{"formula": "Al3P2As", "sg": "P3m1", "xc": "DFT (LDA)", "electron band mass [m_0]": 0.32}
{"formula": "VCoSi", "sg": "F-43m", "case": "-1% biaxial strain in the (001) plane", "xc": "DFT (r2SCAN)", "remark": "doubtful", "electron band mass [m_0]": 0.34}